DFT results

compound & system & method & remark & core-level C 1s binding-energy shift (relative to C bonded to H, 2 C and Co in gaseous CoCp(CO)2) [eV] \\
\hline
clean Si(100)-p(2×2) with buckled dimers & C atom (bonded to H and 2 C, and to Si of the surface) of intact adsorbed CoCp(CO)2, coverage 0.85 per nm² & PBEsol ΔSCF on r²SCAN+rVV10 geometries & not checked against measurements; partly dissociated, with a bond stretched by over 18% & -1.53 \\